KCaCo$_{4}$As$_{4}$ (P4/mmm), nonmagnetic calculation
functional: r2SCAN
ΔE$_{f}$: -0.5 eV/atom

Sc$_{7}$ZrTi (Ama2)
functional: PBE
ΔE$_{f}$: 0.0 eV/atom